First-principles data

When neutral interstitial O in cubic BaW4O12 (Im-3m) (34-atom simulation cell) is calculated with HSE06, the mean density of states in a window of roughly ±0.4 eV centred on EF is 0.275 states/eV per atom.
When Mo substituting for Ta in TaNbCo3Cu (Amm2) (1 in 6) is calculated with r2SCAN-L, the mean density of states in a window of roughly ±0.4 eV centred on EF is 1.330 states/eV per atom.
When a Fe atom occupying a Cu lattice site (9-fold site) in trigonal Sc3Cu4Sn2 (P31m) (substituted fraction x = 1/12) is calculated with vdW-DF-cx, the mean density of states in a window of roughly ±0.4 eV centred on EF is 0.681 states/eV per atom, the spin polarisation near the Fermi level is -11.16 %, the net spin magnetization integrated over the cell is 3.009 Bohr magnetons and the largest local spin magnetic moment μ_spin is 2.443 Bohr magnetons.
When a neutral Mn vacancy (site 2 of 2) in hexagonal Mn4AuC2As (P-6m2) (32-atom simulation cell) is calculated with r2SCAN+rVV10, the mean density of states in a window of roughly ±0.4 eV centred on EF is 0.466 states/eV per atom, the spin polarisation near the Fermi level is -25.51 %, the net spin magnetization integrated over the cell is 36.94 Bohr magnetons and the largest local spin magnetic moment μ_spin is 2.749 Bohr magnetons.
When a Cr atom occupying a Mn lattice site in cubic MnCo3Se4 (P-43m) (substituted fraction x = 1/4) is calculated with PBEsol, the mean density of states in a window of roughly ±0.4 eV centred on EF is 0.897 states/eV per atom, the spin polarisation near the Fermi level is -2.47 %, the net spin magnetization integrated over the cell is 6.513 Bohr magnetons and the largest local spin magnetic moment μ_spin is 1.312 Bohr magnetons.
When rhombohedral Cu4Zn3 (R-3) is calculated with r2SCAN, the mean density of states in a window of roughly ±0.4 eV centred on EF is 0.266 states/eV per atom.
We ran HSE06 on a Zn atom occupying an Au lattice site (6-fold site) in hexagonal LaAu5 (P6/mmm) (dopant: Zn, 6.67%) and found that its mean density of states in a window of roughly ±0.4 eV centred on EF is 0.467 states/eV per atom.
We ran HSE06 on a neutral P antisite on the Sn site in tetragonal Ba4SnP (P4/mmm) (24-atom simulation cell) and found that its mean density of states in a window of roughly ±0.4 eV centred on EF is 0.466 states/eV per atom.